Calculated properties

Crystal	Symmetry	System	Functional	Remark	Result
beta-gallium oxide	-	P substituting for O (P_O), 3-fold Ga-coordinated O site, mean distance 1.91 Å, total magnetic moment 0 μB for q = +3 and 1 μB for q = +2, metastable configuration for q = +3	r2SCAN meta-GGA	it has rearranged away from the named sites; one charge is never the lowest (negative U)	mass-weighted displacement ΔQ between the charge states (+3/+2) 5.36 amu^½ Å; largest displacement of an atom between the charge states (+3/+2) 0.58 Å
wurtzite AlN	P63mc	Mn on Al's site, net spin 2 μB at charge +2 and 3 μB at charge +1	r2SCAN meta-GGA	-	mass-weighted displacement ΔQ between the charge states (+2/+1) 1.07 amu^½ Å; largest displacement of an atom between the charge states (+2/+1) 0.12 Å
zinc-blende GaP	F-43m	Nb on Ga's site, net spin 1 μB at charge +1 and 2 μB at charge 0	r2SCAN meta-GGA	-	mass-weighted displacement ΔQ between the charge states (+1/0) 1.07 amu^½ Å; largest displacement of an atom between the charge states (+1/0) 0.04 Å
In on Si's site near the interface of amorphous SiO2 on amorphous InGaZnO4 (model 2)	-	3.0 Å from interface 1 in a-SiO2, coordinated by 4 O	HSE06 hybrid DFT	one site in one model; involves a charge at which the stack's own anions bond to each other; this method missed its lab check; includes rebonding	mass-weighted displacement ΔQ between the charge states (+1/-1) 13.3 amu^½ Å
alpha-Al2O3	R-3c	vacancy of O next to a vacancy of O, net spin 1 μB at charge -1 and 0 μB at charge -2	DD-r2SCAN	-	mass-weighted displacement ΔQ between the charge states (-1/-2) 2.11 amu^½ Å; largest displacement of an atom between the charge states (-1/-2) 0.25 Å
diamond cubic Si	Fd-3m	Zn on Si's site next to interstitial C, net spin 1 μB at charge +1 and 0 μB at charge 0	DD-r2SCAN	it has rearranged away from the named sites; the same atoms are lower as another defect	mass-weighted displacement ΔQ between the charge states (+1/0) 4.47 amu^½ Å; largest displacement of an atom between the charge states (+1/0) 0.47 Å
4H-silicon carbide	-	defect pair of a C antisite on the Si site and Cl substituting for C (C_Si–Cl_C), hexagonal (h) C site and quasicubic (k) Si site, spin moment 1 μB (q = +2) and 0 μB (q = +1), metastable at q = +2	HSE06 hybrid DFT	-	mass-weighted displacement ΔQ between the charge states (+2/+1) 1.10 amu^½ Å; largest displacement of an atom between the charge states (+2/+1) 0.21 Å
interstitial-type O defect near the boundary of non-crystalline HfO2 on non-crystalline In3GaZn2O8	-	host: amorphous In3GaZn2O8, depth from interface 2: 4.3 Å, coordination at charge +2: 2 In + 2 Zn, at charge -2: 3 In + 1 Zn	HSE06 hybrid DFT	one site in one model; a metastable level; the glass itself may hold the carrier; includes a wider rearrangement of the stack; not converged with the cell's size; this method missed its lab check; includes rebonding	mass-weighted displacement ΔQ between the charge states (0/-1) 19.2 amu^½ Å
alpha-SnO	P4/nmm	vacancy of O, net spin 1 μB at charge +1 and 0 μB at charge 0	HISS	one charge is never the lowest (negative U)	mass-weighted displacement ΔQ between the charge states (+1/0) 3.19 amu^½ Å; largest displacement of an atom between the charge states (+1/0) 0.14 Å
boron nitride (BN)	F-43m, no. 216	Mn substituting for B (Mn_B), μ_tot(q = +2) = 2 μB, μ_tot(q = +1) = 1 μB	r2SCAN meta-GGA	-	mass-weighted displacement ΔQ between the charge states (+2/+1) 0.37 amu^½ Å; largest displacement of an atom between the charge states (+2/+1) 0.03 Å
HZO (HfZrO4)	Pc, no. 7	Al substituting for Hf (Al_Hf), μ_tot(q = 0) = 1 μB, μ_tot(q = -1) = 0 μB	HISS	the same atoms are lower as another defect	mass-weighted displacement ΔQ between the charge states (0/-1) 3.31 amu^½ Å; largest displacement of an atom between the charge states (0/-1) 0.23 Å
zircon-type ZrSiO4	-	Si vacancy (V_Si), μ_tot(q = -3) = 1 μB, μ_tot(q = -4) = 0 μB	r2SCAN meta-GGA	one charge is never the lowest (negative U)	mass-weighted displacement ΔQ between the charge states (-3/-4) 3.00 amu^½ Å; largest displacement of an atom between the charge states (-3/-4) 0.21 Å